Simulation summary

r2SCAN+rVV10 predicts that CF2Sc2 in P-3m1 (300 K) has a v_median of heat carriers along the axis of smallest κ of 2.4 km s⁻¹ and a median lifetime of heat-carrying phonons along the direction of lowest thermal conductivity of 2.4 ps.
r2SCAN and PBEsol+U predicts that CrTiVSe4 in Cm (remark: signs depend on the cell's orientation) has a piezoelectric constant e31 of 0.07 C/m2, a piezoelectric constant e32 of 0.26 C/m2, a piezoelectric constant e33 of -0.01 C/m2 and a piezoelectric constant e35 of 0.03 C/m2.
r2SCAN+rVV10 and r2SCAN predicts that GaLa5Te8 in I-4 has a C11 of 97.4 GPa, a C12 of 24.2 GPa, a C13 of 27.4 GPa, a C33 of 101 GPa, a C44 of 19.9 GPa and a C66 of 20.7 GPa.
r²SCAN gives AuGeP3Si in Cm a DOS-weighted average phonon frequency ωav of 250 cm-1, a Debye temperature from the mean phonon frequency of 480 K, a width of the largest phonon bandgap of 37 cm-1, an energy of zero-point lattice vibrations of 46.6 meV per atom and a specific isochoric heat capacity cv at T = 298 K of 0.331 J g⁻¹ K⁻¹.
r2SCAN + spin-orbit coupling gives free holes in Ba2NSbZn in P2_1/m (remark: The undoped crystal's own electrons and holes change the coefficient by 10 μV/K or more up to 10¹⁸ per cm³ at 600 K and up to 10¹⁹ at 900 K, and the second set's often at heavier doping and lower temperature too. Those values hang on the gap, and on giving electrons and holes the same relaxation time. r2SCAN usually makes a gap too narrow. HSE06 gives these bands a gap of 0.96 eV) a Seebeck coefficient α for a doping density of 1e+18/cm³ at 600 K of 512 μV/K, a Seebeck coefficient α for a doping density of 1e+19/cm³ at 600 K of 352 μV/K, a Seebeck coefficient α for a doping density of 1e+20/cm³ at 600 K of 163 μV/K and a Seebeck coefficient α for a doping density of 1e+21/cm³ at 600 K of 27 μV/K.
PBEsol gives Mn2ScSi2 in I4/mmm a room-temperature resistivity of 31 micro-ohm cm.
r²SCAN gives orthorhombic yttrium indium oxide a frequency of the strongest IR mode of 375 cm-1, an IR intensity of the most intense mode of 659 km/mol, a total integrated IR intensity of 3912 km/mol and a frequency of the highest polar LO mode of 663 cm-1.
r²SCAN predicts that B3O9ScSr3 in R-3 has a vibrational contribution to the free energy at 50 K of 88 meV per atom, a vibrational contribution to the free energy at 100 K of 87 meV per atom, a vibrational contribution to the free energy at 200 K of 78 meV per atom, a vibrational contribution to the free energy at 298 K of 62 meV per atom, a vibrational contribution to the free energy at 600 K of -18 meV per atom and a vibrational contribution to the free energy at 1000 K of -175 meV per atom.
HSE06 + spin-orbit coupling gives free holes in CsMo2O8Y in P2/c a peak relaxation-time-normalized power factor at room temperature of 18 ×10¹⁰ W/(m K² s), a peak relaxation-time-normalized power factor at 600 K of 27 ×10¹⁰ W/(m K² s) and a peak relaxation-time-normalized power factor at 900 K of 29 ×10¹⁰ W/(m K² s).
r²SCAN gives Al2O6W in P-31m (600 K) a phonon frequency at which cumulative κ_lat reaches 50% of the total of 120 cm-1 and a phonon frequency at which cumulative κ_lat reaches 90% of the total of 425 cm-1.
r²SCAN predicts that La2N2S in C2/c has a high-frequency dielectric constant ε∞ of 8.39, a lattice contribution to the static dielectric constant of 17.9, a refr. index of 2.90, a n_max − n_min of 0.208, a below-gap reflectance of 0.237 and an electronic polarizability αe of 16.3 Å³ per formula unit.
r2SCAN+U+rVV10 gives CoMn3O8 in R-3m a phonon cutoff frequency of 695 cm-1, a highest longitudinal-optic mode frequency at the Brillouin zone centre of 695 cm-1, a DOS-weighted average phonon frequency ωav of 447 cm-1, a Debye temperature from the mean phonon frequency of 857 K, a width of the largest phonon bandgap of 0 cm-1 and an energy of zero-point lattice vibrations of 83.0 meV per atom.